First-principles data

We ran DD-PBE0 on HSE06 geometries on Pd at a substitutional site paired with an interstitial H atom in c-silicon (charge 0, spin 1/2, about C1 symmetry, nucleus: Si with 3 Si at 2.33 to 2.37 Å, 1 Pd at 2.41 Å and 1 H at 2.57 Å, with the most spin) and found that its spin-up minus spin-down electron count in the atom's Voronoi cell is 0.216 electrons.
We ran ωB97M-V//PBE0-D3(BJ) on the gas-phase reaction BiH2(NMe2) → BiH + HNMe2 (remark: not checked against measurements; the products need a change of spin) and found that its one-step activation enthalpy at 298 K is 139.4 kJ/mol, its activation Gibbs energy ΔG‡ at 298 K and 1 bar for a single step is 140 kJ/mol, its activation Gibbs energy ΔG‡ at 500 K and 1 bar for a single step is 141 kJ/mol and its activation Gibbs energy ΔG‡ at 700 K and 1 bar for a single step is 142 kJ/mol.
We ran optB88-vdW//rev-vdW-DF2 on the elementary step CH3N(CH)CH3* + O* → CH3N(C)CH3* + OH* on Ru(0001) (remark: the same calculation in rev-vdW-DF2 missed its lab check) and found that its energy barrier measured from the isolated adsorbed reactants is 1.34 eV.
We ran r²SCAN (VASP) on interstitial H at the intrinsic stacking fault on (111) in InAs [F-43m] (charge +1, relative to its lowest site in the bulk on the polar fault's lower-energy side) (remark: not checked against measurements; uncertain by about 0.005 eV from the potential step across the fault) and found that its defect site energy at a distance of 5.5 Å from the central plane of the fault in the cation-face direction (coordination: 1 As) is -0.022 eV, its defect site energy at a distance of 13.1 Å from the central plane of the fault in the cation-face direction (coordination: 1 As) is 0.304 eV and its defect site energy at a distance of 14.1 Å from the central plane of the fault in the cation-face direction (coordination: 1 As) is 0.004 eV.
We ran DFT-r2SCAN on an O atom (bonded to 2 In and 2 Zn; 2.72 Å from the defect) at interstitial H (charge -1; as H on metal; nearest metals Zn at 1.7 Å, Zn at 1.7 Å, In at 2.6 Å, Zn at 2.8 Å and Zn at 3.0 Å) in amorphous indium zinc oxide with an atomic In:Zn ratio of 1:3 (remark: not checked against measurements; a learned potential made the glass; usually not the lowest form at this charge; includes a lasting rearrangement of the glass; without the cell's charged background, about 0.2 eV higher per unit of positive charge; with the core hole its sign may differ) and found that its initial-state O 1s core-level shift (CLS) from the mean O binding energy in the defect-free film is -0.06 eV and its defect-induced initial-state shift in the O 1s binding energy of the same atom is -0.09 eV.
We ran ωB97M-V//PBE0-D3(BJ) on gaseous RuCpH(CO)2 and found that its spin multiplicity 2S+1 of the electronic ground state is 1.
We ran RPBE//rev-vdW-DF2 on the splitting of adsorbed Al(N(CH3)2)3Br into surface-bound Al(N(CH3)2)3 and one bromine adatom on the aluminum-terminated (110) face of Al3Ta (remark: this method puts whole depositions too far uphill) and found that its reaction energy at infinite separation of the adsorbed species is -0.67 eV.
We ran HSE06 on r²SCAN geometries on an O atom (bonded to 1 In and 3 Zn; 3.64 Å from the defect) at interstitial H (charge +1; as a hydroxyl; nearest metals Zn at 2.6 Å, In at 2.7 Å, Zn at 2.8 Å, In at 2.9 Å and In at 3.2 Å) in amorphous indium zinc oxide with an atomic In:Zn ratio of 5:1 (remark: such values missed their lab check; a learned potential made the glass) and found that its ¹⁷O QCC (C_Q) is -2.75 MHz.
When an O atom (bonded to 3 Ga; 2.33 Å from the defect) at interstitial H (charge +1; as a hydroxyl; nearest metals Ga at 2.4 Å, Ga at 2.5 Å, Ga at 2.5 Å, Ga at 2.6 Å and Zn at 2.8 Å) in low-density amorphous structure of InGaZnO4 at 5.24 grams per cubic centimetre is calculated with DFT-r2SCAN (remark: such values missed their lab check; a learned potential made the glass), the ¹⁷O QCC (C_Q) is 6.15 MHz and the EFG asymmetry parameter η is 0.26.
When W impurity in tetragonal Ta4N3 (tantalum nitride) [I4/mmm] (an ordered alloy, rich limits set by the pure elements or spontaneous vacancies, ignoring other compounds) is calculated with PBEsol on r²SCAN geometries (remark: not checked against measurements), the equilibrium activation energy for diffusion by the interstitial mechanism, relative to its most stable site (Ta-rich limit) is 10.45 eV and the equilibrium activation energy for diffusion by the interstitial mechanism, relative to its most stable site (N-rich limit) is 11.46 eV.
When orthorhombic lutetium monosilicide (LuSi) [Cmcm] (0.2 at.% excess Si) is calculated with PBEsol + dilute-defect thermodynamics (remark: the same calculation in r2SCAN missed its lab check on diffusion in compounds), the effective activation energy of Lu vacancy diffusion along the c axis at 300 °C (formation + migration) is 3.24 eV, the effective activation energy of Si vacancy diffusion along the c axis at 300 °C (formation + migration) is 4.30 eV, the Q_eff ∥ c (300 °C, Lu antisite-vacancy pair, formation + migration) is 11.37 eV, the Q_eff for c-axis diffusion via divacancies at 300 °C, E_f + E_m is 5.01 eV, the effective activation energy of Lu interstitial diffusion along the c axis at 300 °C (formation + migration) is 8.84 eV and the effective activation energy of Si interstitial diffusion along the c axis at 300 °C (formation + migration) is 2.93 eV.
We ran r²SCAN-D4//ωB97X-D3(BJ) on the gas-phase ion-pair dissociation e⁻ + AlH2(OH2) → AlH(OH2)⁺ + H⁻ + e⁻ (remark: not checked against measurements) and found that its 0 K thermochemical threshold energy is 8.45 eV.
We ran DFT-PBEsol on the band of the O-H stretch of weakly hydrogen-bonded OH bonded to Si (one mode per cell) at the reacting site after the step O-HfCl3* + N2H4 → O-HfCl2(NHNH2)* + HCl (earlier: HfCl4 binds at O-H and loses Cl as HCl) on SiO2(101) (α-cristobalite, 4.9 single silanols/nm²) (1.6 nm² cell) (remark: not checked against measurements; the product may have lower forms) and found that its surface-normal component of the infrared intensity per cell is 130 km/mol.
We ran r²SCAN+rVV10 on a shorted capacitor of wurtzite GaN (0001) between C-ended TaC(111) electrodes (8 cation planes thick, rock-salt TaC strained to fit the film, single domain, planes counted from the interface that the polarization points away from) (remark: not checked against measurements; an interface reacted) and found that its Fermi-level density of states of cation layer 1 is 0.37 per eV per cation, its Fermi-level density of states of cation layer 2 is 0.013 per eV per cation, its Fermi-level density of states of cation layer 3 is 0.00065 per eV per cation, its Fermi-level density of states of cation layer 4 is 6.7e-05 per eV per cation, its Fermi-level density of states of cation layer 5 is 2.9e-05 per eV per cation and its Fermi-level density of states of cation layer 6 is 0.00011 per eV per cation.
When CCHCHCHC adspecies on the Al termination of CuAl2(001) (theta phase) is calculated with rev-vdW-DF2 (remark: this method missed its lab check), the formation energy w.r.t. CH4(g) + H2(g) is 5.99 eV.
When gaseous AlBr2⁻ (singlet, anion of: aluminium dibromide) is calculated with ωB97X-D3(BJ), the q_Hirshfeld(Al) is -0.13 e and the charge on each bromine atom by Hirshfeld partitioning is -0.43 e.